DFT results

crystal	system	method	remark	result
a-HfO$_2$ with a surface OH coverage of 6.7 per nm²	reaction MoCl5 → MoCl4* + Cl* at a full inhibitor layer of trimethoxy(propyl)silane (bound by Si(nPr)(OMe)3 + H* → SiC5H13O2* + CH4O; 2.5 per nm²), 1.19 nm² cell	rev-vdW-DF2//r2SCAN+rVV10	not checked against measurements; a product has no bond to the surface, and might desorb; a surface atom is drawn up, over an unknown barrier; one patch of a glass that a learned potential made	reaction energy with the products still adsorbed, referenced to the separated reactants -1.96 eV
a-SiO$_2$ with a surface OH coverage of 4.1 per nm²	reaction O-H* + SiH2I2 → O-SiH2I* + HI at a full inhibitor layer of (dimethylamino)trimethylsilane (bound by SiMe3(NMe2) + H* → SiC3H9* + C2H7N; 2.8 per nm²), less one molecule per cell,, 1.45 nm² cell	optB88-vdW//r2SCAN+rVV10	not checked against measurements; one patch of a glass that a learned potential made; the slab has a lower form	reaction energy with the products still adsorbed, referenced to the separated reactants -0.59 eV; reaction energy from the separated reactants to the separated products -0.36 eV
distorted bare cubic TaN(100) surface	reaction Ru(EtCp)(NC4H4) → Ru(NC4H4)* + EtCp* (Ru(EtCp)(NC4H4) = (ethylcyclopentadienyl)(pyrrolyl)ruthenium), 1.54 nm² cell	RPBE//r2SCAN+rVV10	not checked against measurements; a structure isn't fully relaxed; its electronic state is in doubt; the ideal slab's distortion is peculiar to this cell	reaction energy with the products still adsorbed and the surface annealed, referenced to the separated reactants 0.24 eV
clean Cu(100)	reaction [C4H9S]* + Hf(NMe2)4 → NMe2* + [C4H9S]Hf(NMe2)3* (Hf(NMe2)4 = tetrakis(dimethylamido)hafnium) at a full inhibitor layer of butanethiol (bound by BuSH → C4H9S* + ½ H2; 5.9 per nm²), 1.01 nm² cell	optB88-vdW//r2SCAN+rVV10	not checked against measurements; a product has no bond to the surface, and might desorb; a surface atom is drawn up, over an unknown barrier	reaction energy with the products still adsorbed, referenced to the separated reactants 0.90 eV
Si$_{0.5}$Ge$_{0.5}$(100)(2×1) at 1 ML H coverage (one H on each dimer atom)	reaction Ge-H* + Hf(NEtMe)4 → Ge-Hf(NEtMe)3* + HNEtMe (Hf(NEtMe)4 = tetrakis(ethylmethylamido)hafnium), 1.22 nm² cell	ωB97M-V//r2SCAN+rVV10	not checked against measurements; one random arrangement of the alloy	reaction energy with the products still adsorbed, referenced to the separated reactants -1.22 eV; reaction energy from the separated reactants to the separated products -0.50 eV; reaction energy for desorption of the gaseous product 0.72 eV
OH-terminated a-MoO$_3$ (4.1 OH/nm²) as a model for molybdenum native oxide	reaction [C4H9O3P]H* + Ru(EtCp)2 → [C4H9O3P]Ru(EtCp)* + EtCpH (Ru(EtCp)2 = bis(ethylcyclopentadienyl)ruthenium) at a full inhibitor layer of butylphosphonic acid (bound by BuPO3H2 + OH* → PC4H10O3* + H2O; 3.4 per nm²), less one molecule per cell,, 1.46 nm² cell	HSE06-D3(BJ)//r2SCAN+rVV10	not checked against measurements; its electronic state is in doubt; may be too low, as electrons probably enter the slab's coarsely sampled conduction band; one patch of a glass that a learned potential made; the reference layer relaxed to a lower form	reaction energy with the products still adsorbed, referenced to the separated reactants 0.55 eV; reaction energy from the separated reactants to the separated products 2.22 eV
germanium (100) surface, 2×1 dimer reconstruction, with one hydrogen atom on each dimer atom	reaction Ge-H* + Hf(NMe2)4 → Ge-Hf(NMe2)3* + HNMe2 (Hf(NMe2)4 = tetrakis(dimethylamido)hafnium), 1.28 nm² cell	rev-vdW-DF2//r2SCAN+rVV10	not checked against measurements	reaction energy with the products still adsorbed, referenced to the separated reactants -0.80 eV; reaction energy from the separated reactants to the separated products -0.45 eV; reaction energy for desorption of the gaseous product 0.34 eV
bare W(110)	reaction MoO2Cl2 → MoO2Cl* + Cl* at a full inhibitor layer of butanethiol (bound by BuSH → C4H9S* + ½ H2; 6.1 per nm²), 1.48 nm² cell	optB88-vdW//r2SCAN+rVV10	not checked against measurements; the inhibitors move aside, over an unknown barrier	reaction energy with the products still adsorbed, referenced to the separated reactants -0.45 eV
clean (100)-oriented TiN surface	reaction [C8H17S]* + MoO2Cl2 → Cl* + [C8H17S]MoO2Cl* at a full inhibitor layer of 1-octanethiol (bound by OctSH → C8H17S* + ½ H2; 5.6 per nm²), less one molecule per cell,, 1.78 nm² cell	optB88-vdW//r2SCAN+rVV10	not checked against measurements; other bonds change too; the reference layer relaxed to a lower form	reaction energy from the separated reactants to the separated products 0.99 eV
hydrogen-terminated 4H-SiC(0001) surface with one H bonded to each topmost Si	reaction Si-H* + MoF6 → Si-F* + MoHF5, 0.98 nm² cell	optB88-vdW//r2SCAN+rVV10	not checked against measurements; on the hexagonally stacked one of this polytype's two terraces	reaction energy with the products still adsorbed, referenced to the separated reactants -0.39 eV; reaction energy from the separated reactants to the separated products 0.02 eV; reaction energy for desorption of the gaseous product 0.41 eV
amorphous Ta$_2$O$_5$ with 4.7 OH per nm² after the reaction O-H* + Ru(EtCp)(dmpd) → O-Ru(EtCp)* + Hdmpd	reaction Ru(EtCp)* + H2 → RuH* + EtCpH, 1.27 nm² cell	rev-vdW-DF2//r2SCAN+rVV10	not checked against measurements; a structure isn't fully relaxed; one patch of a glass that a learned potential made; the precursor's own reaction is doubtful; the slab has a lower form	reaction energy from the separated reactants to the separated products 3.97 eV
a-Al$_2$O$_3$ with a surface OH coverage of 7.2 per nm²	reaction GaCl3 → GaCl2* + Cl* at a full inhibitor layer of aniline (bound by aniline + OH* → C6H6N* + H2O; 4.5 per nm²), less one molecule per cell,, 1.11 nm² cell	rev-vdW-DF2//r2SCAN+rVV10	not checked against measurements; one patch of a glass that a learned potential made; the slab has a lower form	reaction energy with the products still adsorbed, referenced to the separated reactants -1.28 eV
hydroxylated hexagonal La2O3(0001), with 10.0 OH per nm²	reaction O-H* + Ru(dmbd)(CO)3 → O-Ru(CO)3(dmbd·H)* (Ru(dmbd)(CO)3 = tricarbonyl(2,3-dimethylbutadiene)ruthenium), 1.20 nm² cell	optB88-vdW//r2SCAN+rVV10	not checked against measurements; other bonds change too; the slab has a lower form; the surface has many forms, and lower ones may exist	reaction energy with the products still adsorbed, referenced to the separated reactants 0.23 eV
amorphous Si$_3$N$_4$ film surface with NH$_2$ and NH site densities of 4.3 and 4.3 nm⁻², respectively	reaction [C6H5O]* + MoCl5 → Cl* + [C6H5O]MoCl4 at a full inhibitor layer of phenol (bound by phenol → C6H5O* + H*; 1.7 per nm²), less one molecule per cell,, 1.16 nm² cell	r2SCAN+rVV10	not checked against measurements; its edge-sharing tetrahedra may be unusually reactive; one patch of a glass that a learned potential made; the slab has a lower form	reaction energy with the products still adsorbed, referenced to the separated reactants -0.94 eV; reaction energy from the separated reactants to the separated products -0.04 eV
Si(100)-(2×1), with one H on each dimer atom, carrying the product of Mo(MeCp)(CO)2(NO) → Mo(MeCp)(CO)(NO)* + CO	reaction MoH(MeCp)(CO)(NO)* + H2 → MoH2(CO)(NO)* + MeCpH, 1.18 nm² cell	r2SCAN+rVV10	not checked against measurements	reaction energy from the separated reactants to the separated products 3.18 eV; reaction energy from the separated reactants to the separated products, with the surface annealed 2.34 eV
model ruthenium native oxide, disordered RuO$_2$ on Ru(0001), OH density 3.8 per nm²	reaction hexyne → C6H10* (in which the surface's O-H bond parts; hexyne = 3-hexyne), 1.57 nm² cell	r2SCAN+rVV10	not checked against measurements; one patch of a glass that a learned potential made	reaction energy with the products still adsorbed, referenced to the separated reactants -3.33 eV
wurtzite CoO(0001) with 5.7 bridging OH per nm² (a model of cobalt's native oxide), carrying the product of MoOF4 → MoOF3* + F*	reaction MoOF3* + H2 → MoHOF2* + HF, 1.40 nm² cell	HSE06-D3(BJ)//r2SCAN+rVV10	not checked against measurements; the precursor's own reaction is doubtful	reaction energy from the separated reactants to the separated products, with the surface annealed 0.86 eV
GaN(0001) with θ(OH) = 0.75 and θ(H$_2$O) = 0.25 per top-layer Ga atom	reaction O-H* + Hf(NMe2)4 → O-Hf(NMe2)3* + HNMe2 (with further changes of bonds; Hf(NMe2)4 = tetrakis(dimethylamido)hafnium), 1.05 nm² cell	HSE06-D3(BJ)//r2SCAN+rVV10	not checked against measurements; the polar slab has an unscreened field; the slab has a lower form	reaction energy from the separated reactants to the separated products, with the surface annealed -4.27 eV